Task: estimate the r2SCAN+rVV10 result for a single Ir atom adsorbed on Al(110) (remark: this method missed its lab check on barriers; the adatom is metastable, as it's lower once it enters or rearranges the surface).
Answer: adatom migration barrier for hopping in the second most favorable direction 2.184 eV and surface exchange barrier 0.500 eV

Task: estimate the rev-vdW-DF2 result for a Pd adatom on bare GaAs(110) (remark: the same calculation in r2SCAN+rVV10 missed its lab check on barriers; it lies within the top layers, so is no ordinary adatom; the saddle lies beneath the surface).
Answer: adatom migration barrier for hopping in the second most favorable direction 1.021 eV

Q: What does rev-vdW-DF2 give for a single Ag atom adsorbed on the H-passivated Ge(100)-2×1 surface with one H per dimer atom (remark: the same calculation in r2SCAN+rVV10 missed its lab check on barriers; a lower route may have been missed; it lies within the top layers, so is no ordinary adatom; it has partly or wholly broken a bond of the surface)?
A: The adatom migration barrier for hopping in the second most favorable direction is 0.674 eV.

Task: estimate the RPBE result for a single Al adatom on Ru(10-10) (remark: the same calculation in r2SCAN+rVV10 missed its lab check on barriers; the program warned about an electronic state; the slab's magnetism may be an artefact).
Answer: adatom migration barrier for hopping in the second most favorable direction 0.973 eV